Compound  Space group  System  Functional  Remark  Result
La4Cu6ZnCdSn8  I-42m  -  PET-MAD-S 1.6 (machine-learned potential)  -  compression modulus 80 GPa
NbV2  Fd-3m  -  r²SCAN  doubtful: the average over energy may be far from the value at the Fermi level itself, and can even change the other way  N(E) within ~0.4 eV of EF 1.291 states/eV per atom
ordered In0.2Ga0.2Al0.6Sb  R3m  -  r²SCAN  -  hole effective mass (harmonic mean over directions) 0.153 m0
MgGe2I6  C2/m  2D sheet, 1 layer  MS0  -  ionization potential 5.93 eV
Pd4GeSe8  I-4m2  neutral Ge-on-Se antisite (3-fold site), 26-atom cell, from the pure elements  r2SCAN+rVV10  doubtful: it includes the strain energy of another functional's geometry  formation energy E_f 0.07 eV
ordered InP0.125As0.875  Pm  neutral P_As (site 2 of 7), 32-atom cell, from the pure elements  GGA-PBEsol  -  formation energy E_f 0.02 eV
Ni3Cu4  C2/m  (100) face, 5.4 Å film  r2SCAN+rVV10  -  electron work function 4.57 eV
HfSTe  P3m1  -  rVV10  -  formation enthalpy -1.21 eV per atom
Ga4NP2As  P3m1  (11-20) face, 5.6 Å film  r²SCAN  -  ionization potential 5.59 eV
GaTaO4  C2/m  -  GGA-PBEsol  -  εs 12.9
LaSbO4  C2/c  Ba substituting for La, 1 in 8  r2SCAN+rVV10  -  computed largest eigenvalue gap in the neighborhood of the Fermi level 2.859 eV; computed energy of the lowest unoccupied state relative to the highest occupied state 0.090 eV
La2AsTe  R3m  P substituting for Te, 1 in 13  PET-MAD-S 1.6 (machine-learned potential)  -  substitutional energy 0.85 eV
LaNiAl  P21/c  -  LDA  -  N(E) within ~0.4 eV of EF 0.612 states/eV per atom
SrSnGeO5  C2/c  Pb_Sn, 1 in 4  GGA-PBEsol  -  substitutional energy 2.67 eV
IrPtSi  F-43m  -  r2SCAN+SOC  -  N(E) within ~0.4 eV of EF 0.328 states/eV per atom
CsNaPH  P3m1  Ca_Na, 1 in 9  HSE06  doubtful: the result may have an error that comes from the set-up or the analysis  maximum spin magnetic moment on a single atom 0.050 Bohr magnetons
Ta5Sb4  I4/m  -  MS1  -  computed band gap Eg 0.00 eV
Ge2Si  Cm  -  GFN1-xTB (tight binding)  -  computed largest eigenvalue gap in the neighborhood of the Fermi level 0.225 eV; computed energy of the lowest unoccupied state relative to the highest occupied state 0.225 eV
InSbS2Se  P21/m  2D sheet, 2 layers  rVV10  -  ionization potential 5.83 eV
NiAuSnSb  P3m1  (11-20) face, 6.2 Å film  PBEsol+DMFT  -  computed band gap Eg 0.00 eV
RbHI2  I4/mcm  -  r²SCAN  -  atomic volume 38.2 Å³ per atom
Mg2PbMnO6  R3  -  GGA-PBEsol  -  Hill-averaged shear modulus GH 79.37 GPa; Young's modulus (Voigt–Reuss–Hill average) 204.4 GPa; C11 278.3 GPa; C12 117.2 GPa; C13 103.1 GPa; C33 246.1 GPa
Hg2PoTe  P4/mmm  -  HISS  -  atomic volume 28.9 Å³ per atom
RbTlO  C2/m  -  HSE06  -  computed band gap Eg 1.94 eV
ordered Sr2PtCd3Al2.5Ga1.5  Fmm2  -  PET-MAD-S 1.6 (machine-learned potential)  -  S-wave velocity of the polycrystalline material 1.822 km/s; θD^el 214.6 K
Mg4ScSe5  I4/mmm  (100) surface, 5.8 Å film  r²SCAN  doubtful  N(E) within ~0.2 eV of EF 0.394 states/eV per atom
ordered GeS0.5Te0.5  R3m  (11-20) face, 8.0 Å film  GGA-PBEsol  -  E_vac − E_CBM 4.11 eV
Hf4SiP  P4/mcc  -  BLYP  -  N(E) within ~0.4 eV of EF 0.412 states/eV per atom
ordered Mg0.5Hg0.5Te  Pmn21  (100) face, 4.6 Å film  r²SCAN  -  E_vac − E_CBM 3.40 eV
Ta2W2Mo3P7  P3m1  neutral W_Mo (site 2 of 3), 56-atom cell, from the pure elements  HSE06  doubtful: it includes the strain energy of another functional's geometry  formation energy E_f 0.57 eV
ordered Hf0.5Ti0.5C  R3m  B_C (site 7 of 8), 4.17% B  r²SCAN  -  N(E) within ~0.4 eV of EF 0.156 states/eV per atom
Ti3Te  -  (111) surface slab, about 7 Å thick  MS1  -  electron work function 3.78 eV